Simulation summary

Mg2Zn5S5Te2 (space group R3m) / r2SCAN / cell volume per atom 23.0 Å3/atom